First-principles data

Task: estimate the DFT-HSE06 result for a C dangling bond (backed by three C, a C on a Si site of the top layer) with P in place of the C near the interface of SiO2 on the polar faces of 4H-SiC (model 4) (distance from interface 1 1.1 Å, within 4H-SiC, (0001) Si-face in contact with SiO₂) (remark: one site in one model; this method missed its lab check).
Answer: transition level above valence band of 4H-SiC (+1/0) 0.70 eV